With DFT (r2SCAN), we obtain for a neutral vacant silicon site in tetragonal Si1 Ti1 Y1 in P4/nmm (24 atoms/cell) a N(E) within ~0.4 eV of E$_{F}$ of 0.642 states/eV per atom, a spin polarization near E$_{F}$ of -6.66 % and a maximum local spin moment of 0.766 Bohr magnetons.